HSE predicts that a neutral In vacancy in BaAuZnIn (space group R3m) (32-atom cell) has a density of states within about 0.4 eV of the Fermi level of 0.559 states/eV per atom.

r2SCAN+rVV10 predicts that Ni$_3$AgAl$_4$ (space group P4/mmm) has a density of states within about 0.4 eV of the Fermi level of 0.346 states/eV per atom.

r2SCAN+SOC gives KLaSSe (space group R3m) (remark: doubtful: it includes the strain energy of another functional's geometry) an energy of formation of -2.16 eV/atom.

r²SCAN predicts that V$_3$CrAl$_2$C$_2$(11$\bar{2}$0) (space group P3m1) (slab thickness = 5.7 Å) (remark: doubtful: it includes the strain energy of another functional's geometry) has a surface energy of 2.80 J/m2.

optB88-vdW gives Hg$_2$ZnS$_3$(010) (space group Cmc2$_1$) (slab thickness = 10.5 Å) an ionization energy of 5.87 eV.

r²SCAN gives Zr substituting for Hf (3-fold site) in Hf5Co2Sb (space group Fmmm) (1 in 20) a density of states within about 0.4 eV of the Fermi level of 0.919 states/eV per atom.

r²SCAN gives a neutral Na vacancy (site 1 of 2) in Na$_2$TlSbI$_6$ (space group R3) (30-atom host supercell, chemical potentials taken from the elemental phases) a defect formation energy of 3.49 eV.

GGA-PBEsol gives Ag$_9$In$_2$Bi (space group P4/mmm) a density of states within about 0.4 eV of the Fermi level of 0.286 states/eV per atom.

r2SCAN+SOC predicts that In on the Ge site in ordered W$_{0.6}$Mo$_{0.4}$Ge$_{0.4}$Si$_{1.6}$ (space group C2/m) (substituted fraction x = 1/6) (remark: doubtful: it includes the strain energy of another functional's geometry) has a substitution energy of 1.53 eV.

LDA gives Bi on the Li site (site 2 of 2) in hexagonal dilithium peroxide (substituted fraction x = 1/16) a substitution energy of 0.78 eV.

MACE-MPA-0 (machine-learned potential) gives MnAl$_3$ (space group P4$_2$/mnm) a volume of 16.1 Å³/atom.

TASK gives Cs4CdHgTe4 (space group I222) a calculated band gap of 2.62 eV.

GGA-PBEsol gives BaCoTe₂O₈ (space group C2/m) a volume of 16.0 Å³/atom.

optB86b-vdW predicts that a neutral Y-on-Sc antisite (site 2 of 2) in YSc$_3$Al$_2$N$_6$ (space group C2/m) (36-atom host supercell, chemical potentials taken from the elemental phases) (remark: doubtful: it includes the strain energy of another functional's geometry) has a defect formation energy of 0.80 eV.

LDA gives a neutral Sn self-interstitial in tin sesquiselenide (space group R$\bar{3}$m) (periodic cell with 35 atoms) a density of states within about 0.4 eV of the Fermi level of 0.451 states/eV per atom.

HSE gives NiAgCu$_2$Al$_6$(010) (space group Cm) (slab thickness = 4.1 Å) a calculated band gap of 0.00 eV.

GGA-PBEsol gives Mg$_4$RhCu (space group I422) a lowest optical phonon at the zone centre (negative if imaginary) of 106.0 cm⁻¹.

GGA-PBEsol predicts that Ti$_2$CrCN$_2$(010) (space group Immm) (slab thickness = 8.3 Å) has a density of states within about 0.2 eV of the Fermi level of 0.507 states/eV per atom, a spin polarisation near the Fermi level of 44.62 % and a largest spin moment on one atom of 1.919 μB.

optPBE-vdW gives Sr2Ca2SiGe (space group Imma) a hole mass (harmonic mean over directions) of 0.340 m_e, a shear modulus (Hill average) of 19.56 GPa, a Young's modulus (Hill average) of 48.97 GPa, a highest zone-centre vibration of the computed cell of 245.9 cm⁻¹, an energy of mixing from SrCaGe and SrCaSi in the P4/nmm structure of 0.176 meV/atom and a Poisson's ratio (Hill average) of 0.251.

rVV10 gives a neutral Nb vacancy in VNbO4 (space group P-6m2) (24-atom cell) (remark: doubtful) a density of states within about 0.4 eV of the Fermi level of 0.360 states/eV per atom, a spin polarisation near the Fermi level of -44.66 % and a net spin moment of the cell of 3.887 μB.

r²SCAN gives O on the F site (site 1 of 6) in PdAgF$_6$ (space group P$\bar{1}$) (substituted fraction x = 1/36) a substitution energy of 2.22 eV.

PBEsol+DMFT gives WMo$_2$CrN$_4$ (space group P$\bar{6}$m2) a largest lasting moment of a d shell in the paramagnet of 0.593 μB and a largest instantaneous moment of a d shell of 1.990 μB.

r²SCAN gives ordered In$_{0.2}$Al$_{0.8}$As$_{0.6}$Sb$_{0.4}$(010) (space group Imm2) (slab thickness = 8.4 Å) an ionization energy of 5.13 eV.

MACE-MPA-0 (machine-learned potential) gives Ta4Co3IrGe4 (space group R3m) a shear modulus (Hill average) of 48.79 GPa, a Young's modulus (Hill average) of 132.2 GPa, a highest zone-centre vibration of the computed cell of 202.2 cm⁻¹, an energy of mixing from TaCoGe and TaIrGe in the P-43m structure of 17.05 meV/atom, a Poisson's ratio (Hill average) of 0.354 and a longitudinal speed of sound in a polycrystal of 4.354 km/s.